| Compound | Symmetry | System | Functional | Remark | Surface energy [J/m²] |
|---|---|---|---|---|---|
| YPt5Al2 | I4/mmm, #139 | (1 0 0) slab, thickness t = 10.2 Å | HISS | doubtful: it includes the strain energy of another functional's geometry | 1.94 |